Calculated properties

| Formula | Space group | Functional | Result | experiment |
|---|---|---|---|---|
| AcAmB12 | P4/mmm | DFT (r2SCAN) | net moment 0.0 μB per atom | - |
| Y6BiSb3Te2 | C2/m | r²SCAN+rVV10 | absorption of a small sphere in water (400 to 700 nm) 11 μm²/μm³; absorption of a small sphere in water (700 to 1350 nm) 11 μm²/μm³ | - |
| YS2 | C2/m | r²SCAN shifted to the HSE06 gap | refractive index at long wavelengths 2.44; electronic permittivity 5.96; refractive index at 589 nm 2.58; birefringence at long wavelengths 0.342; birefringence at 589 nm 0.416; Abbe number 14 | - |
| BaCuAl | Pnma | DFT (r2SCAN) | reflectance (450 nm) 53 %; reflectance (550 nm) 51 %; reflectance (633 nm) 54 %; reflectance (650 nm) 55 % | - |
| Ni4Zn | I4/m | DFT (r2SCAN) | volume 11 Å³ per atom | - |
| BaCoAs2 | Fmm2 | DFT (r2SCAN) | states at the Fermi level per eV per atom of its element (Ba 5d) 0.26; states at the Fermi level per eV per atom of its element (Co 3d) 0.76; states at the Fermi level per eV per atom of its element (As 4s) 0.008; states at the Fermi level per eV per atom of its element (As 4p) 0.23 | - |
| ZnFeP2O7 | P-1 | r²SCAN+U | field gradient Vzz (Zn) -5.26 ×10²¹ V/m²; field gradient's asymmetry (Zn) 0.78; quadrupole coupling size (Zn) 15.5 MHz; highest NQR line (Zn) 4.26 MHz; field gradient Vzz (Fe) 11.3 ×10²¹ V/m²; field gradient's asymmetry (Fe) 0.61 | - |
| Mn3B4 | Immm | DFT (r2SCAN) | shear modulus 183 GPa; Young's modulus 439 GPa; Poisson ratio 0.20; density 6.07 g/cm³; hydrostatic bulk modulus 240 GPa; universal anisotropy index 0.13 | density 6.12 g/cm³ |